First-principles data

Within r2SCAN+rVV10, the reaction O-Mn(EtCp)* + H2O + H2O → O-Mn(OH)* + EtCpH + H2O (co-reactant's ligand exchange; following O-H* + Mn(EtCp)2 → O-Mn(EtCp)* + EtCpH; the grafted Mn is bonded to one O and one OH of the surface) on alpha-cristobalite SiO2 (101) surface, single silanol coverage 4.9 /nm² (surface supercell of 1.63 nm²) is found to have a Mn-C distance at the transition state (a bond that the reaction breaks, longest of 5) of 3.13 Å and a lower bound on the transition state's imaginary frequency of 943 cm-1.